Calculated properties

| formula | system | theory | remark | result |
|---|---|---|---|---|
| methylated a-SiO2 slab modeling SiOCH, bearing 2.8 Si-CH3 groups and 1.4 OH groups per nm² | reaction O-H* + Ru(EtCp)(NC4H4) → O-Ru(EtCp)* + pyrrole (Ru(EtCp)(NC4H4) = (ethylcyclopentadienyl)(pyrrolyl)ruthenium), 1.45 nm² supercell, gas pressure 10 Pa | transition-state theory on HSE06-D3(BJ)//r²SCAN+rVV10 | r2SCAN+rVV10 missed its lab check on sticking probabilities; one patch of a glass that a learned potential made; the slab may have a lower form | log10 of the net rate per site in s⁻¹ at 150 °C, for this reaction in the absence of competing ones -8.9; log10 of the net rate per site in s⁻¹ at 250 °C, for this reaction in the absence of competing ones -6.6; log10 of the net rate per site in s⁻¹ at 350 °C, for this reaction in the absence of competing ones -5.1; log10 of the net rate per site in s⁻¹ at 450 °C, for this reaction in the absence of competing ones -4.4 |
| clean Ru(0001) | reaction [C4H9S]* + Ru(dmpd)2 → dmpd* + [C4H9S]Ru(dmpd) (Ru(dmpd)2 = bis(2,4-dimethylpentadienyl)ruthenium) at a full inhibitor layer of butanethiol (bound by BuSH → C4H9S* + ½ H2; 5.7 per nm²), less one molecule per cell,, 1.57 nm² supercell, gas pressure 10 Pa | transition-state theory on rev-vdW-DF2//r²SCAN+rVV10 | not checked against measurements; from a constrained structure, not a true saddle; the final products' energy is unknown; with estimated vibrations | log10 of the net rate per site in s⁻¹ at 150 °C, for this reaction in the absence of competing ones -71.9; log10 of the net rate per site in s⁻¹ at 250 °C, for this reaction in the absence of competing ones -58.7; log10 of the net rate per site in s⁻¹ at 350 °C, for this reaction in the absence of competing ones -49.7 |
| clean W(110) | reaction [I]* + Hf(NMe2)4 → NMe2* + [I]Hf(NMe2)3 (Hf(NMe2)4 = tetrakis(dimethylamido)hafnium) at a full inhibitor layer of iodoethane (bound by EtI → C2H4* + I* + ½ H2; 2.7 per nm²), 1.48 nm² supercell, gas pressure 10 Pa | transition-state theory on rev-vdW-DF2//r²SCAN+rVV10 | not checked against measurements; an unconfirmed saddle; the separated products may be too high; with estimated vibrations | log10 of the net rate per site in s⁻¹ at 150 °C, for this reaction in the absence of competing ones -18.5; log10 of the net rate per site in s⁻¹ at 250 °C, for this reaction in the absence of competing ones -16.2; log10 of the net rate per site in s⁻¹ at 350 °C, for this reaction in the absence of competing ones -14.7 |
| amorphous Si3N4 with 4.3 NH2 and 4.3 NH per 100 Å² of surface | reaction N-H* + MoCp2H2 → N-MoH2(C5H5)* + CpH (MoCp2H2 = bis(cyclopentadienyl)dihydridomolybdenum) at a full inhibitor layer of acetylacetone (enol) (bound by Hacac + NH2* → C5H7O2* + NH3; 3.4 per nm²), 1.16 nm² supercell, gas pressure 10 Pa | transition-state theory on r²SCAN+rVV10 | not checked against measurements; a structure isn't fully relaxed; from a constrained structure, not a true saddle; its edge-sharing tetrahedra may be unusually reactive; one patch of a glass that a learned potential made; the final products' energy is unknown; the slab has a lower form; with estimated vibrations | log10 of the net rate per site in s⁻¹ at 150 °C, for this reaction in the absence of competing ones -86.5; log10 of the net rate per site in s⁻¹ at 250 °C, for this reaction in the absence of competing ones -70.3; log10 of the net rate per site in s⁻¹ at 350 °C, for this reaction in the absence of competing ones -59.2 |
| amorphous Al2O3 surface bearing 7.2 OH groups per nm² | reaction O-[C3H9Si]* + Ru(EtCp)2 → O-Ru(EtCp)* + [C3H9Si]EtCp (Ru(EtCp)2 = bis(ethylcyclopentadienyl)ruthenium) at a full inhibitor layer of (dimethylamino)trimethylsilane (bound by SiMe3(NMe2) + H* → SiC3H9* + C2H7N; 2.7 per nm²), 1.11 nm² supercell, gas pressure 10 Pa | transition-state theory on r²SCAN+rVV10 | not checked against measurements; a higher saddle may lie on the way; from a constrained structure, not a true saddle; one patch of a glass that a learned potential made; the slab has a lower form; with estimated vibrations | log10 of the net rate per site in s⁻¹ at 150 °C, for this reaction in the absence of competing ones -44.3; log10 of the net rate per site in s⁻¹ at 250 °C, for this reaction in the absence of competing ones -36.3; log10 of the net rate per site in s⁻¹ at 350 °C, for this reaction in the absence of competing ones -30.9 |